According to r2SCAN meta-GGA, the (130) surface of orthorhombic ThSb₂O₇ (space group Imma) (remark: may be polar) has a surface energy of 1.49 J/m2. At the r2SCAN meta-GGA level, pyrochlore Bi₂Ti₂O₇ shows an electronic permittivity by r2SCAN of 7.43.